Computed values

Within HSE06, VHf3NbC5 [Imm2] is found to have a density of states within about 0.2 eV of the Fermi energy of 0.226 states/eV per atom.
Within PBEsol, FeZrSb(11-20) [P63mc] (slab thickness = 6.5 Å) is found to have a density of states within about 0.2 eV of the Fermi energy of 0.871 states/eV per atom, a degree of spin polarisation around EF of -52.39 % and a largest single-site spin moment (m_max) of 2.154 Bohr magnetons.
Within HSE06, Nb2Ta2CN(11-20) [P3m1] (slab thickness = 7.8 Å) is found to have a density of states within about 0.2 eV of the Fermi energy of 0.485 states/eV per atom.
Within LDA, a (100) film of Ga3Ta5 (thickness of about 10 Å, with substitution of the outermost Ga by In) is found to have a density of states within about 0.2 eV of the Fermi energy of 0.788 states/eV per atom.